Relaxed structures from a DFT study of an O vacancy near the interface of amorphous Al2O3 on amorphous SiO2

They can include metastable forms and reference structures, such as a clean host or a free molecule. Learned potentials proposed many of the starting structures, and made any amorphous part.

A reaction's end (Al52HO147Si35, net moment 1 μB), relaxed in HSE06:
235
Lattice="11 0 0 0 11 0 0 0 24.3453" pbc="T T T"
Al 5.357 1.006 0.127
Al 2.37 8.418 0.057
Al 2.493 2.905 0.153
O 2.866 6.34 0.216
Si 7.113 7.418 0.262
O 1.036 1.952 0.376
Si 8.88 5.152 0.42
O 4.172 8.718 0.365
O 4.072 2.16 0.51
Al 5.979 4.825 0.591
O 2.358 10.295 0.611
Al 0.853 0.217 0.775
Al 10.506 2.804 0.86
O 7.629 4.357 1.146
O 9.452 1.518 1.207
O 6.05 6.548 1.185
Al 9.838 7.76 1.239
O 8.08 8.304 1.262
O 9.548 6.034 1.642
Al 3.818 10.027 1.612
O 5.133 0.196 1.735
O 1.855 7.996 1.704
O 2.629 3.684 1.778
Al 2.378 6.318 1.946
O 5.425 4.103 2.077
Al 4.164 2.941 2.185
O 10.913 3.543 2.406
O 0.612 10.853 2.523
Al 8.506 1.262 2.589
O 10.515 8.52 2.61
Al 7.406 9.091 2.846
O 7.487 10.834 2.792
Al 5.425 6.773 2.925
Al 1.252 9.183 2.888
Al 7.123 4.109 2.998
Al 10.313 5.142 2.994
O 1.186 5.528 2.955
O 5.804 8.454 2.969
O 7.08 2.269 3.097
Al 1.509 3.677 3.205
O 3.679 6.432 3.19
O 3.067 9.866 3.187
Al 5.921 0.86 3.263
O 4.411 1.983 3.633
O 8.75 4.388 3.685
Al 0.317 0.862 3.94
O 1.648 1.987 3.902
O 6.36 5.606 3.92
O 9.598 1.348 3.987
O 8.392 8.392 4.096
O 10.163 6.262 4.325
Al 10.195 7.989 4.343
O 2.756 4.059 4.44
O 0.977 8.54 4.528
Al 3.863 10.273 4.693
O 5.545 10.826 4.682
Al 3.023 5.745 4.783
Al 3.151 2.327 4.988
Al 9.129 5.185 5.346
Al 9.421 2.362 5.428
O 10.875 3.32 5.403
O 0.244 10.88 5.471
O 2.988 0.521 5.6
O 3.562 8.797 5.635
Al 6.219 5.935 5.748
O 4.409 5.696 5.804
Al 7.888 8.204 5.802
O 7.994 6.381 5.994
Al 1.876 8.316 5.984
O 8.387 3.639 6.06
O 2.003 6.579 6.139
O 7.98 10.026 6.118
Al 6.51 0.016 6.222
O 6.104 7.721 6.166
O 9.834 8.332 6.2
Al 9.693 10.415 6.473
Al 1.596 0.136 6.594
O 6.577 1.655 6.586
O 3.542 2.944 6.678
O 10.303 5.484 6.722
O 9.507 1.222 6.752
Al 4.734 8.515 6.909
Al 10.998 3.936 7.011
O 6.102 4.579 6.99
Al 7.111 3.159 7.133
Al 4.347 4.538 7.246
O 5.611 9.985 7.264
O 1.693 9.503 7.365
Al 9.841 6.914 7.626
O 1.282 1.448 7.7
O 1.571 4.226 7.66
Al 1.866 5.932 7.873
Al 2.531 2.798 8.231
O 10.125 10.486 8.218
Al 10.525 1.317 8.336
O 3.585 5.874 8.309
O 10.147 3.11 8.351
O 0.483 6.961 8.465
O 4.003 8.755 8.541
O 8.821 8.123 8.572
O 8.725 5.695 8.73
O 7.359 3.3 8.927
O 4.267 3.613 8.963
Al 2.433 9.382 9.03
Al 5.723 9.606 9.005
Al 8.983 4.037 9.306
Al 8.966 9.714 9.296
O 7.335 10.356 9.35
Al 7.768 6.998 9.403
O 6.236 7.901 9.6
O 5.074 0.153 9.679
Al 5.844 3.644 9.821
O 1.963 2.728 9.925
O 2.44 10.868 9.963
Al 3.748 5.326 10.093
O 1.798 5.446 10.092
O 10.868 1.062 10.184
Al 0.694 6.855 10.245
O 1.893 8.204 10.329
O 5.623 5.277 10.378
Al 6.686 0.663 10.477
Al 1.605 1.256 10.818
O 8.305 1.284 10.801
O 9.759 4.094 10.855
O 9.537 9.942 10.91
O 5.975 2.447 11.122
O 7.768 6.687 11.117
O 4.012 6.851 11.097
Al 4.046 10.845 11.073
Si 9.65 0.509 11.197
Al 1.551 3.975 11.235
Al 5.869 6.946 11.188
O 10.325 7.18 11.201
Si 2.97 7.982 11.611
O 3.334 4.151 11.682
O 3.752 9.317 11.805
O 5.832 10.934 11.894
O 3.093 0.956 12.07
Si 9.081 6.77 12.144
O 0.979 2.432 12.184
O 7.654 4.015 12.391
Si 9.223 4.469 12.352
O 0.907 5.08 12.476
Si 6.482 2.977 12.629
O 10.082 0.842 12.715
O 2.091 7.42 12.826
O 6.028 7.731 12.751
Si 10.796 2.174 13.306
O 5.33 3.878 13.331
Si 3.724 4.001 13.273
O 8.62 7.852 13.269
O 9.893 3.486 13.449
Si 6.15 0.194 13.456
O 6.869 1.665 13.506
Si 1.657 6.008 13.534
Si 3.293 1.058 13.702
Si 7.119 8.31 13.77
O 3.192 2.643 14.002
O 3.029 5.252 14.041
O 7.026 9.953 13.97
O 4.699 0.398 14.155
O 2.156 0.211 14.457
O 0.63 6.391 14.705
O 0.198 1.817 14.82
O 6.935 7.733 15.263
Si 1.067 0.682 15.56
O 0.217 10.442 16.102
Si 10.979 6.553 16.161
O 9.778 5.492 16.412
O 10.379 8.04 16.381
H 5.219 3.568 16.543
O 1.833 1.342 16.794
Si 6.828 7.87 16.855
O 1.143 6.296 17.235
Si 10.69 9.39 17.208
O 5.383 7.303 17.29
O 7.064 9.451 17.274
O 7.791 6.772 17.549
O 8.141 1.219 17.564
O 1.685 3.765 17.667
Si 8.83 5.561 17.735
O 8.192 4.051 17.925
O 3.188 8.334 17.933
O 9.427 10 17.986
Si 7.951 10.619 18.031
Si 1.865 2.24 18.109
Si 1.84 5.262 18.237
O 3.397 5.7 18.277
Si 4.191 7.121 18.322
O 0.714 9.05 18.395
Si 8.008 2.552 18.552
O 3.298 2.031 18.831
O 9.738 6.1 18.97
Si 2.191 9.025 18.988
O 0.752 1.717 19.187
O 6.529 2.318 19.205
O 2.631 10.532 19.249
O 7.283 10.796 19.507
O 1.09 5.277 19.68
O 9.059 2.452 19.804
Si 3.331 0.814 19.899
O 4.676 7.265 19.874
Si 6.339 0.976 20.114
O 4.836 0.436 20.191
Si 10.649 5.763 20.265
O 2.306 8.149 20.349
Si 0.805 1.419 20.795
O 9.7 4.717 21.039
Si 3.62 7.535 21.08
O 2.392 1.255 21.168
Si 9.576 3.146 21.187
O 10.983 0.138 21.302
O 10.967 6.838 21.394
O 0.077 2.645 21.542
O 6.638 1.334 21.628
O 3.329 6.207 21.939
O 4.278 8.631 22.066
O 9.93 8.995 22.108
O 8.566 2.833 22.401
Si 10.113 10.527 22.539
Si 10.997 7.881 22.613
O 8.68 0.236 22.725
Si 7.714 1.517 22.796
O 1.51 8.349 22.934
O 2.482 4.067 23.265
Si 3.41 5.37 23.316
Si 5.038 9.153 23.357
O 5.116 10.723 23.373
O 6.45 8.369 23.526
O 4.944 4.925 23.605
O 7.985 6.233 23.892
O 10.83 10.518 23.966
O 10.458 7.385 24.052
O 6.876 1.74 24.153
O 9.974 4.157 24.232

A reaction's end (Al52HO147Si35, net moment 1 μB), relaxed in HSE06:
235
Lattice="11 0 0 0 11 0 0 0 24.3453" pbc="T T T"
Al 5.359 0.995 0.129
Al 2.381 8.399 0.054
Al 2.501 2.903 0.153
O 2.874 6.331 0.212
Si 7.121 7.408 0.265
O 1.048 1.945 0.377
Si 8.887 5.14 0.423
O 4.183 8.701 0.357
O 4.079 2.154 0.513
Al 5.988 4.816 0.592
O 2.373 10.28 0.605
Al 0.873 0.206 0.762
Al 10.514 2.793 0.855
O 7.636 4.345 1.146
O 9.452 1.512 1.192
O 6.058 6.538 1.188
Al 9.845 7.748 1.243
O 8.088 8.294 1.266
O 9.556 6.021 1.645
Al 3.828 10.007 1.611
O 5.136 0.185 1.737
O 1.861 7.981 1.702
O 2.634 3.682 1.782
Al 2.382 6.302 1.947
O 5.43 4.096 2.079
Al 4.169 2.934 2.187
O 10.919 3.533 2.401
O 0.624 10.84 2.51
Al 8.506 1.252 2.574
O 10.519 8.508 2.614
Al 7.408 9.081 2.845
O 7.491 10.824 2.79
Al 5.425 6.763 2.929
Al 1.257 9.166 2.888
Al 7.122 4.099 3
Al 10.315 5.128 3
O 1.188 5.52 2.961
O 5.804 8.446 2.965
O 7.083 2.257 3.096
Al 1.51 3.671 3.211
O 3.68 6.423 3.196
O 3.071 9.849 3.184
Al 5.925 0.848 3.265
O 4.415 1.976 3.635
O 8.748 4.377 3.682
Al 0.323 0.849 3.923
O 1.647 1.983 3.913
O 6.356 5.596 3.928
O 9.608 1.344 3.964
O 8.392 8.378 4.094
O 10.162 6.249 4.332
Al 10.196 7.975 4.347
O 2.759 4.053 4.445
O 0.982 8.523 4.53
Al 3.865 10.259 4.69
O 5.546 10.811 4.683
Al 3.016 5.741 4.795
Al 3.158 2.321 4.992
Al 9.124 5.175 5.348
Al 9.414 2.377 5.392
O 10.851 3.371 5.358
O 0.255 10.864 5.451
O 2.997 0.513 5.597
O 3.563 8.79 5.64
O 4.4 5.705 5.822
Al 6.214 5.929 5.756
Al 7.884 8.194 5.8
O 8.362 3.631 6.044
O 7.989 6.372 6.002
Al 1.877 8.306 5.99
O 7.975 10.019 6.109
Al 6.504 0.003 6.227
O 1.992 6.572 6.162
O 6.102 7.718 6.161
O 9.824 8.325 6.201
Al 9.691 10.417 6.434
Al 1.6 0.127 6.582
O 6.555 1.643 6.584
O 9.513 1.221 6.701
O 3.538 2.943 6.682
O 10.273 5.48 6.746
Al 4.737 8.51 6.912
Al 0.008 3.943 6.979
O 6.09 4.574 6.997
Al 7.091 3.146 7.121
Al 4.335 4.544 7.261
O 5.622 9.971 7.286
O 1.705 9.501 7.364
Al 9.812 6.912 7.641
O 1.282 1.447 7.678
O 1.568 4.231 7.656
Al 1.845 5.937 7.913
Al 2.524 2.799 8.227
O 10.121 10.487 8.173
Al 10.524 1.311 8.298
O 10.141 3.094 8.283
O 3.567 5.875 8.336
O 0.45 6.972 8.482
O 8.801 8.109 8.595
O 4.021 8.732 8.554
O 8.725 5.698 8.799
O 7.362 3.288 8.915
O 4.268 3.617 8.964
Al 2.45 9.386 9.025
Al 5.736 9.583 9.032
Al 8.96 9.722 9.248
Al 8.992 4.014 9.251
O 7.339 10.375 9.351
Al 7.817 6.998 9.542
O 5.074 0.106 9.72
O 6.277 7.91 9.707
Al 5.848 3.66 9.811
O 1.939 2.736 9.913
O 2.438 10.873 9.957
Al 3.738 5.336 10.118
O 1.751 5.468 10.106
O 10.847 1.063 10.151
Al 0.66 6.89 10.264
O 1.889 8.216 10.313
O 5.623 5.288 10.403
Al 6.674 0.645 10.519
Al 1.585 1.258 10.798
O 9.844 3.96 10.764
O 9.587 9.906 10.836
O 8.294 1.233 10.896
O 5.946 2.434 11.095
O 3.999 6.863 11.125
Al 4.027 10.847 11.102
Si 9.667 0.458 11.186
Al 1.502 3.977 11.227
O 7.796 6.666 11.275
Al 5.859 6.954 11.268
O 10.313 7.196 11.264
Si 2.941 7.992 11.614
O 3.304 4.177 11.652
O 3.701 9.332 11.848
O 5.797 10.962 11.956
O 3.074 0.995 12.053
O 0.957 2.41 12.176
O 7.629 4.02 12.236
Si 9.231 4.331 12.218
Si 9.077 7.06 12.294
O 0.878 5.032 12.525
Si 6.456 3.006 12.583
O 10.166 0.717 12.7
O 2.007 7.418 12.78
O 5.96 7.778 12.819
O 8.495 8.39 13.053
Si 3.707 4.056 13.241
Si 10.781 2.097 13.291
O 5.315 3.919 13.284
O 9.781 3.339 13.369
Si 6.066 0.299 13.514
O 6.841 1.739 13.518
Si 1.636 6.012 13.532
H 9.392 6.29 13.526
Si 3.219 1.143 13.684
Si 7.04 8.472 13.785
O 3.117 2.729 13.972
O 3.056 5.327 14.003
O 4.625 0.551 14.191
O 6.825 10.059 14.159
O 2.096 0.262 14.419
O 0.674 6.397 14.748
O 0.137 1.815 14.834
O 7.055 7.751 15.239
Si 1.033 0.693 15.563
O 0.218 10.435 16.113
Si 0 6.552 16.189
O 9.81 5.474 16.426
O 10.379 8.032 16.397
O 1.82 1.357 16.781
Si 6.872 7.86 16.832
O 5.41 7.3 17.243
Si 10.7 9.381 17.223
O 1.155 6.312 17.274
O 7.094 9.434 17.285
O 7.807 6.748 17.542
O 8.16 1.204 17.572
O 1.705 3.774 17.669
Si 8.849 5.542 17.739
O 8.208 4.034 17.924
O 3.224 8.336 17.919
O 9.448 9.992 18.017
Si 7.969 10.606 18.044
Si 1.871 2.244 18.103
Si 1.866 5.265 18.251
O 3.425 5.702 18.267
Si 4.229 7.12 18.295
O 0.74 9.033 18.392
Si 8.022 2.538 18.556
O 3.305 2.022 18.818
O 9.753 6.08 18.979
Si 2.219 9.013 18.977
O 0.758 1.723 19.181
O 6.54 2.309 19.202
O 2.644 10.525 19.236
O 7.292 10.787 19.515
O 1.116 5.266 19.695
O 9.068 2.444 19.813
Si 3.339 0.808 19.889
O 4.715 7.26 19.851
Si 6.347 0.97 20.115
O 4.843 0.432 20.188
Si 10.67 5.75 20.273
O 2.342 8.133 20.335
Si 0.811 1.409 20.787
O 9.723 4.705 21.052
Si 3.659 7.521 21.061
O 2.397 1.244 21.157
Si 9.586 3.135 21.197
O 10.986 0.123 21.278
O 10.982 6.831 21.396
O 6.641 1.333 21.63
O 0.085 2.624 21.552
O 3.362 6.199 21.929
O 4.309 8.62 22.051
O 9.938 8.984 22.107
O 8.572 2.825 22.409
Si 10.121 10.521 22.525
Si 0.009 7.875 22.614
O 8.687 0.226 22.714
Si 7.72 1.507 22.797
O 1.522 8.341 22.93
O 2.495 4.063 23.262
Si 3.425 5.364 23.31
Si 5.05 9.143 23.352
O 5.12 10.713 23.374
O 6.463 8.363 23.529
O 4.957 4.915 23.605
O 7.995 6.223 23.896
O 10.848 10.524 23.947
O 10.471 7.382 24.056
O 6.882 1.722 24.156
O 9.984 4.15 24.23
